FrLiZnPo2 [I-4m2], (100) surface, film thickness 4.6 Å by HSE → calculated smallest direct gap 1.972 eV
TlCuS [P4/nmm], sheet, 1 layer by GW (G₀W₀@PBEsol) → calculated smallest direct gap 1.383 eV